DFT results

Compound  System  Functional  Remark  Result
Ge–Ge bond cleavage in the SiGe cluster model GeH(GeH3)(SiH3)-GeH3 by OH⁻ in aqueous solution  3 more waters included explicitly, 1 mol dm⁻³ etchant, proceeds directly with no adduct  LC-ωPBE-D3(BJ)/SMD//B3LYP-D4  this method missed its lab check  Gibbs free energy of association of the separated reactants into the reactant complex at 25 °C 27.1 kJ mol⁻¹; G_TS1 − ΣG(isolated reactants) at 25 °C (forming Ge–O and breaking Ge–Ge with H transfer) 107.5 kJ mol⁻¹; Gibbs free energy of the intermediate (bond cleaved, new group on the central atom) relative to the separated reactants at 25 °C 107.2 kJ mol⁻¹; Gibbs free energy change from the isolated reactants to the second transition state (hydrogen transfer) at 25 °C 125.1 kJ mol⁻¹; free energy of the product complex with respect to the isolated reactants at 25 °C 46.8 kJ mol⁻¹
the aqueous cleavage of the Si-N bond of Si(OH)3-NH2 (a cluster model of silicon nitride) by H3PO4  4 further explicit waters, etchant at 1 mol/L, associative path  LC-ωPBE-D3(BJ)/SMD//B3LYP-D4  this method missed its lab check  Gibbs free energy of association of the separated reactants into the reactant complex at 25 °C -11.6 kJ mol⁻¹; Gibbs free energy change at 25 °C from the separated reactants to transition state 1 (Si-O bond-forming step) 2.0 kJ mol⁻¹; ΔG(INT) vs. separated reactants (adduct, 25 °C) -30.2 kJ mol⁻¹; ΔG_TS2 relative to the free reactants (Si-N breaking, T = 25 °C) -2.8 kJ mol⁻¹; free energy of the product complex with respect to the isolated reactants at 25 °C -68.1 kJ mol⁻¹
OH⁻-mediated Hf–O bond scission in the HfO2 model cluster Hf(OH)3-OHf(OH)3 in water  explicit solvation by 4 extra waters, 1 molar etchant, hydrolytic mechanism  ωB97M-V/C-PCM//B3LYP-D4  this method missed its lab check; includes the metal's uptake of water; the metal may hold too few waters; forms with a further bridge, which can be much lower, were left out  Gibbs free energy of association of the separated reactants into the reactant complex at 25 °C -164.6 kJ mol⁻¹; free energy barrier to Hf–O bond breaking measured from the isolated reactants at 25 °C -98.3 kJ mol⁻¹; free energy of the product complex with respect to the isolated reactants at 25 °C -145.8 kJ mol⁻¹
the aqueous cleavage of the Ge-Si bond of GeH(GeH3)(SiH3)-SiH3 (a cluster model of SiGe) by HF  3 further explicit waters, etchant at 1 mol/L, direct path with no adduct  PBE0-D3(BJ)/SMD//B3LYP-D4  this method missed its lab check  Gibbs free energy of association of the separated reactants into the reactant complex at 25 °C 28.2 kJ mol⁻¹; relative Gibbs energy of the TS at 25 °C (Ge-F formation, Ge-Si cleavage and 3 H transfers, separated reactants = 0) 179.6 kJ mol⁻¹; free energy of the product complex with respect to the isolated reactants at 25 °C 50.5 kJ mol⁻¹
the aqueous cleavage of the Si-Si bond of SiH2(OH)-Si(GeH3)3 (a cluster model of SiGe) by HF  3 further explicit waters, etchant at 1 mol/L, associative path  ωB97M-V/C-PCM//B3LYP-D4  this method missed its lab check  Gibbs free energy of association of the separated reactants into the reactant complex at 25 °C 27.9 kJ mol⁻¹; free energy of activation from the separated reactants to the first transition state at 25 °C (Si–F bond formation with 2 hydrogen transfers) 68.9 kJ mol⁻¹; relative free energy ΔG of the adduct IM1 at 25 °C (separated reactants taken as zero) 60.4 kJ mol⁻¹; Gibbs energy change from the separated reactants to transition state 2 (Si–Si bond scission) at 25 °C 72.8 kJ mol⁻¹; G_rel of intermediate 2 after bond scission and attachment of a new group to the center (25 °C, reference: separated reactants) 65.3 kJ mol⁻¹; Gibbs energy ΔG of transition state 3 (involving 2 hydrogen transfers) at 25 °C referenced to the reactants at infinite separation 67.1 kJ mol⁻¹
Ge–Ge bond oxidation in GeH(GeH3)F-GeH3 (a germanium cluster model) by H2O2 in aqueous solution  3 extra explicit H2O, [etchant] = 1 M, multistep oxidation pathway  ωB97M-V/C-PCM//B3LYP-D4  this method missed its lab check  Gibbs free energy of association of the separated reactants into the reactant complex at 25 °C 41.0 kJ mol⁻¹; ΔG(INT) vs. separated reactants (adduct, 25 °C) 80.4 kJ mol⁻¹; Gibbs energy of the second transition state relative to the separated reactants (2 Ge-O bonds form, Ge-Ge breaks and O-O breaks, 25 °C) 135.6 kJ/mol; free energy of the product complex with respect to the isolated reactants at 25 °C -335.5 kJ mol⁻¹
Si–O bond cleavage by H2O in the titanium silicate cluster Si(OH)3-OTi(OH)3 in aqueous solution  model with 3 extra explicit waters, reacting associatively in pure water  r2SCAN-D4/SMD//B3LYP-D4  this method missed its lab check; includes the metal's uptake of water; the metal may hold too few waters; forms with a further bridge, which can be much lower, were left out  Gibbs free energy of association of the separated reactants into the reactant complex at 25 °C -7.5 kJ mol⁻¹; ΔG(INT) vs. separated reactants (adduct, 25 °C) 53.8 kJ mol⁻¹; free energy of the product complex with respect to the isolated reactants at 25 °C 13.4 kJ mol⁻¹
wet-etch step in which aqueous HF2⁻ breaks the Ge-H bond of SiGe (modeled as the cluster Ge(SiH3)3-H)  3 more waters included explicitly, 1 mol dm⁻³ etchant, proceeds directly with no adduct  PBE0-D3(BJ)/SMD//B3LYP-D4  this method missed its lab check  Gibbs free energy of association of the separated reactants into the reactant complex at 25 °C 31.5 kJ mol⁻¹; activation free energy ΔG‡ for Ge–H scission with Ge–F bond formation and H transfer at 25 °C (referenced to infinitely separated reactants) 141.8 kJ mol⁻¹; free energy of the product complex with respect to the isolated reactants at 25 °C 44.4 kJ mol⁻¹
the aqueous cleavage of the B-O bond of B(OH)2-OSi(OH)3 (a cluster model of borosilicate glass) by water (helped by NH4⁺)  3 further explicit waters, etchant at 1 mol/L, associative path  ωB97M-V/SMD//B3LYP-D4  this method missed its lab check  Gibbs free energy of association of the separated reactants into the reactant complex at 25 °C 19.9 kJ mol⁻¹; Gibbs free energy change at 25 °C from the separated reactants to transition state 1 (B-O bond-forming step) 45.8 kJ mol⁻¹; relative free energy ΔG of the adduct IM1 at 25 °C (separated reactants taken as zero) 41.4 kJ mol⁻¹; free energy of intermediate 2 (an adduct) with respect to the isolated reactants at 25 °C 55.4 kJ mol⁻¹; Gibbs energy ΔG at 25 °C of transition state 3 (boron–oxygen bond cleavage accompanied by hydrogen transfer) referenced to infinitely separated reactants 65.8 kJ mol⁻¹; free energy of the product complex with respect to the isolated reactants at 25 °C 20.4 kJ mol⁻¹
aqueous oxidation of the Si-Si bond of SiH-Si across the dimer of a nine-atom cage cut from Si(100) and capped with H (a cluster model of silicon) by peracetic acid  oxidation in a single elementary step, 1 molar etchant, 3 more waters included explicitly  PBE0-D3(BJ)/SMD//B3LYP-D4  this method missed its lab check  Gibbs free energy of association of the separated reactants into the reactant complex at 25 °C 22.6 kJ mol⁻¹; Gibbs energy of the transition state relative to the separated reactants (2 Si-O bonds form, Si-Si breaks, O-O breaks and 4 H transfers, 25 °C) 99.8 kJ/mol; free energy of the product complex with respect to the isolated reactants at 25 °C -432.1 kJ mol⁻¹
Si-C bond-breaking step in wet etching of low-k SiCOH (modeled by the SiF3-CH3 cluster) by HF in water  4 additional explicit H₂O, etchant at 1 mol L⁻¹, associative reaction path  r2SCAN-D4/SMD//B3LYP-D4  this method missed its lab check  Gibbs free energy of association of the separated reactants into the reactant complex at 25 °C 29.4 kJ mol⁻¹; ΔG at 25 °C from the separated reactants to the first transition state (Si–F bond formation with hydrogen transfer) 33.8 kJ mol⁻¹; ΔG(INT) vs. separated reactants (adduct, 25 °C) 18.0 kJ mol⁻¹; Gibbs energy of the second transition state relative to the separated reactants (Si-O forms, Si-C breaks and 2 H transfers, 25 °C) 124.6 kJ/mol; free energy of the product complex with respect to the isolated reactants at 25 °C -85.6 kJ mol⁻¹
oxidation of the Si–H bond in the SiGe cluster model Si(GeH3)3–H by HO2⁻ in water  3 extra explicit H2O, [etchant] = 1 M, multistep oxidation pathway  r2SCAN-D4/SMD//B3LYP-D4  this method missed its lab check  Gibbs free energy of association of the separated reactants into the reactant complex at 25 °C 20.0 kJ mol⁻¹; Gibbs free energy change at 25 °C from the separated reactants to transition state 1 (Si-O bond-forming step) 36.8 kJ mol⁻¹; ΔG(INT) vs. separated reactants (adduct, 25 °C) 15.9 kJ mol⁻¹; TS2 free energy at 25 °C referenced to infinitely separated reactants (H-O bond making, Si-H and O-O bond breaking) 46.2 kJ mol⁻¹; free energy of the product complex with respect to the isolated reactants at 25 °C -409.0 kJ mol⁻¹